First-principles data

## Ni(CH3N(CH2)CH2CH2N(CH3)CH3)Cl2 adsorbed on Ni/Si-terminated NiSi(111)
rev-vdW-DF2 results
remark: some starts fell apart, so it may be short-lived
smallest bond length between Ni of the adsorbate and Si of the surface: 2.21 Å
shortest adsorbate-surface Ni-Ni bond length: 2.66 Å
smallest bond length between C of the adsorbate and Si of the surface: 1.93 Å
smallest bond length between Cl of the adsorbate and Ni of the surface: 2.29 Å
smallest bond length between Cl of the adsorbate and Si of the surface: 2.19 Å
longest intra-adsorbate C-N bond length: 1.50 Å

## Ni(CO)₃ adsorbed on Ni-terminated δ-Ni₂Si(100) (axes b < a < c)
rev-vdW-DF2 results
smallest bond length between Ni of the adsorbate and Si of the surface: 2.27 Å
shortest adsorbate-surface Ni-Ni bond length: 2.45 Å
smallest bond length between C of the adsorbate and Ni of the surface: 1.80 Å
longest intra-adsorbate Ni-C bond length: 2.11 Å
longest intra-adsorbate C-O bond length: 1.17 Å

## adsorbed Ni(PF₃)₂ on Si-terminated NiSi₂(111)
rev-vdW-DF2 results
smallest bond length between Ni of the adsorbate and Si of the surface: 2.45 Å
shortest adsorbate-surface Ni-Ni bond length: 2.45 Å
longest intra-adsorbate Ni-P bond length: 2.09 Å
d_F–P of the adsorbed species: 1.58 Å